First-principles data

We ran r²SCAN on Ga2Mg3Sr in P6/mmm and found that its ratio of the second-greatest to the greatest of the three principal plasma energies is 0.85, its share of sunlight that a flat surface absorbs is 29 %, its transmittance of daylight through a film 10 nm thick is 29 %, its plasmonic quality −ε1/ε2 at 350 nm is 0.96, its reflectance at 350 nm is 64 % and its contrast of the reflectance between polarisations at 350 nm is 5 points.